| Compound | Space group | Method | ω$_p$ [eV] | rms Fermi velocity ⟨v_F²⟩^(1/2) [×10⁵ m/s] | Figure of merit ρ$_{0λ}$ [×10⁻¹⁶ Ω m²] | min. plasma freq. [eV] | ω$_p$,max [eV] | Figure of merit ρλ along the optimal transport axis [×10⁻¹⁶ Ω m²] |
|---|---|---|---|---|---|---|---|---|
| Ca$_2$PdAuN | P4/mmm | r2SCAN meta-GGA | 3.09 | 4.58 | 26.3 | 2.16 | 4.40 | 13.7 |
| LaRhAsN | P4/nmm | r2SCAN meta-GGA | 2.21 | 2.93 | 32.2 | 1.91 | 2.71 | 21.3 |
| Li$_5$Pt$_2$Si | P$\bar{4}$m2 | r2SCAN meta-GGA | 4.76 | 6.53 | 15.2 | 3.72 | 5.20 | 13.0 |
| Zr$_5$Al | Cmmm | r2SCAN meta-GGA | 3.10 | 2.61 | 14.5 | 3.04 | 3.13 | 13.2 |
| Pd6BP | P-31c | r2SCAN meta-GGA | 3.09 | 3.58 | 21.5 | 3.06 | 3.15 | 20.0 |
| Y$_4$Pt$_3$ | R$\bar{3}$ | r2SCAN meta-GGA | 2.08 | 2.61 | 31.5 | 1.99 | 2.12 | 30.3 |
| Ba$_2$Pt$_6$InAs | R$\bar{3}$m | r2SCAN meta-GGA | 2.70 | 3.41 | 29.5 | 1.43 | 3.14 | 22.0 |
| La$_8$S | P$\bar{6}$2m | r2SCAN meta-GGA | 1.50 | 1.62 | 39.9 | 1.21 | 1.95 | 25.3 |
| YSc5Au6 | Immm | r2SCAN meta-GGA | 4.70 | 5.23 | 12.2 | 4.70 | 4.72 | 11.6 |
| Rh$_8$Pt$_2$Al | C2/m | r2SCAN meta-GGA | 3.86 | 2.66 | 9.61 | 3.37 | 4.38 | 7.46 |
| ZrOsP | P$\bar{6}$2m | r2SCAN meta-GGA | 2.98 | 2.64 | 16.6 | 1.94 | 4.38 | 8.21 |
| Ba$_2$MgBi$_3$ | Pnma | r2SCAN+rVV10 | 2.11 | 4.38 | 50.6 | 0.93 | 3.21 | 23.8 |